Calculated properties

crystal	case	method	remark	result
gas-phase reaction ReI3 → ReI2 + I	-	ωB97M(2)//PBE0-D3(BJ)	-	bond dissociation enthalpy at 298 K 210.2 kJ mol⁻¹
the gas-phase reaction ZnCl(dmae) → ZnCl + dmae	dmae: 2-dimethylaminoethoxo	ωB97M-V//PBE0-D3(BJ)	not checked against measurements; unsure, as CCSD(T) disagrees	bond dissociation enthalpy at 298 K 410.9 kJ mol⁻¹; ΔrG (298 K, 1 bar) 357 kJ mol⁻¹; ΔrG (500 K, 1 bar) 319 kJ mol⁻¹; ΔrG (700 K, 1 bar) 281 kJ mol⁻¹